Computed values

compound, symmetry, case, functional, remark, result
Ba2Mn(BO3)2, R-3m, -, r2SCAN+U, without LO-TO splitting, highest Γ-point phonon frequency 1216 cm-1
MgAl2Se4, I-42m, T/K = 300, r2SCAN+rVV10, -, κ_L along a 15 W/mK; b-axis lattice thermal conductivity 15 W/mK; c-axis lattice thermal conductivity 7.1 W/mK
RhGa4Al, I4/mcm, -, DFT (r2SCAN), -, "relative increase in electrical resistivity with temperature at 300 K 0.35 % per K; volume resistivity at 77 K 10 uOhm cm; 8 nm wire resistivity at 300 K along the best of three axes 48 uOhm cm; electronic mean free path λ at T = 300 K weighted by contribution to the current 3.1 nm; Drude lifetime τ_D at T = 300 K 5.1 fs; κ_e (Wiedemann–Franz, 300 K) 13 W/mK"
Hg2Ge2AsP3, C2, -, DFT (r2SCAN), without LO-TO splitting, highest Γ-point phonon frequency 371 cm-1
Na4MoO2N2, P-1, -, hybrid DFT (HSE06), -, ion-clamped dielectric constant 3.05; index of refraction (n) 1.75; birefringence Δn 0.150; optical reflectivity at photon energies below E_g 0.074; electronic polarizability 13.0 Å³ per formula unit
VS3, P21/m, at 300 K, r2SCAN+rVV10, -, κ_lat 8.0 W/mK; k_L (no isotope scattering) 8.1 W/mK; polycrystalline lattice thermal conductivity (100 nm grain size) 5.6 W/mK; thermal diffusivity of the lattice 4.0 mm²/s; C_V 2.00 MJ/(m³ K); heat-capacity-weighted relative anharmonic linewidth (% of phonon frequency) 1.9
ErCoSi2, Cmcm, -, DFT (r2SCAN), -, "relative increase in electrical resistivity with temperature at 300 K 0.38 % per K; volume resistivity at 77 K 3.1 uOhm cm; 8 nm wire resistivity at 300 K along the best of three axes 22 uOhm cm; electronic mean free path λ at T = 300 K weighted by contribution to the current 5.8 nm; Drude lifetime τ_D at T = 300 K 9.5 fs; κ_e (Wiedemann–Franz, 300 K) 33 W/mK"
scotlandite (lead sulfite), -, -, DFT (r2SCAN), -, highest polar LO phonon frequency 1004 cm-1